Computed values

MgO [Fm-3m], Hf on Mg's site, charge 0, spin 1, about C2h symmetry, nucleus: O with 5 Mg at 2.04 to 2.13 Å and 1 Hf at 2.19 Å, 2.19 Å from the atom with the most spin, mean of 2 alike | DD-PBE0 on HSE06 geometries | ¹⁷O A_iso: -5.55 MHz | ¹⁷O anisotropic HFCC A_aniso (A∥ = A_iso + 2A_aniso): -3.37 MHz | ¹⁷O quadrupolar coupling constant CQ: -0.95 MHz | Voronoi spin population of the atom: 0.075 electrons
monoclinic HfO2 [P21/c], Ca on Hf's site next to S on O's site, charge -1, spin 1/2, on the O site with 3 Hf at a mean 2.08 Å, about C1 symmetry, nucleus: O with 3 Hf at 2.05 to 2.25 Å and 1 S at 2.35 Å, 2.35 Å from the atom with the most spin | DD-PBE0 on HSE06 geometries (remark: this charge is never the stable one) | ¹⁷O A_iso: -54.3 MHz | ¹⁷O anisotropic HFCC A_aniso (A∥ = A_iso + 2A_aniso): -44.9 MHz | ¹⁷O quadrupolar coupling constant CQ: -2.86 MHz | Voronoi spin population of the atom: 0.267 electrons
monoclinic zirconium oxide [P2_1/c, monoclinic], nitrogen–niobium defect pair (N_O–Nb_Zr), charge -1, spin 1/2, on the O site with 4 Zr at a mean 2.21 Å, about C1 symmetry, nucleus: O with 2 Zr at 2.03 to 2.07 Å and 1 Nb at 2.12 Å, 2.12 Å from the atom with the most spin | r²SCAN on HSE06 geometries (remark: in a test radical the isotropic part was over 25% off the all-electron value) | ¹⁷O A_iso: -0.12 MHz | ¹⁷O anisotropic HFCC A_aniso (A∥ = A_iso + 2A_aniso): -1.83 MHz
monoclinic gallia, silver substitutional on gallium (Ag_Ga), charge +1, spin 1/2, on the Ga site with 6 O at a mean 2.00 Å, about C1 symmetry, nucleus: O with 2 Ga at 1.87 to 2.00 Å and 1 Ag at 2.00 Å, 3.23 Å from the atom with the most spin | DFT-HSE06 | ¹⁷O A_iso: -15.1 MHz | ¹⁷O anisotropic HFCC A_aniso (A∥ = A_iso + 2A_aniso): -10.1 MHz | Voronoi spin population of the atom: 0.056 electrons | atomic s spin population ρs (PAW sphere): 0.002 electrons | PAW-sphere p spin population of the atom: 0.049 electrons